Computed values

1. individual Pd atom on the (100) surface of Ta: r2SCAN+rVV10 adatom–Ta bond length (shortest) at the lowest-barrier diffusion transition state 2.53 Å, saddle-point height over the outermost atom of the clean surface, lowest-energy hopping path 2.05 Å, Bader charge at the saddle point for the most favorable hop -0.79 e, magnitude of the adatom's Hirshfeld magnetic moment (spin only) at the easiest hop's transition state 0.00 Bohr magnetons